Computed values

Crystal; Method; Remark; Reaction energy (electronic) [eV]; ΔG_rxn (200 °C, each gas at 1 bar) [eV]; ΔG_rxn (300 °C, each gas at 1 bar) [eV]; ΔG_rxn (400 °C, each gas at 1 bar) [eV]
reaction 2 Ru(EtCp)2(g) + 3 SiH2I2(g) → Ru2Si3(s) + 4 cyclo[C(CHCH3)CHCHCHCH](g) + 5 H2(g) + 3 I2(g); optB88-vdW//rev-vdW-DF2; this method missed its lab check, putting depositions too far uphill; 5.49; 0.16; -0.80; -1.76